Pt3ZrSe8, 2D form
functional: DFT-PBE
remark: doubtful: it includes the strain energy of another functional's geometry
energy of mixing from PtSe2 and ZrSe2 as such sheets: 64.42 meV/atom

PtZrSe4, 2D form
functional: DFT-PBE
remark: doubtful: it includes the strain energy of another functional's geometry
energy of mixing from PtSe2 and ZrSe2 as such sheets: 97.61 meV/atom